Calculated properties

When Ti3In5 (Pmmm) is calculated with GGA-PBEsol, the density of states within about 0.2 eV of the Fermi energy is 0.613 states/eV per atom. When Sb₂AlNAs₂ (P3̄m1) is calculated with PBEsol+D3(BJ), the density of states within about 0.2 eV of the Fermi energy is 0.261 states/eV per atom.